Simulation summary

* transition state for gas-phase oxidative addition of CH₃CH₂I to CuCl to give Cu(C₂H₅)ClI, reaction in the triplet state: ωB97X-D3(BJ) C-I distance (breaking bond) 2.29 Å, C-I Mayer bond order (breaking bond) 0.72, Cu-C distance (forming bond) 4.35 Å, Cu-C Mayer bond order (forming bond) 0.13, Cu-I distance (forming bond) 2.49 Å, Cu-I Mayer bond order (forming bond) 0.96
* gas-phase oxidative addition Mo(CH2CHCH2)Cp(CO) + CH3CH2I → Mo(CH2CHCH2)(C2H5)CpI(CO): ωB97X-D3(BJ) C-I distance (broken bond, in the product) 3.24 Å, C-I Mayer bond order (broken bond, in the product) 0.00, Mo-C distance (new bond in the product) 2.27 Å, Mo-C Mayer bond order (new bond in the product) 0.97, Mo-I distance (new bond in the product) 2.81 Å, Mo-I Mayer bond order (new bond in the product) 0.87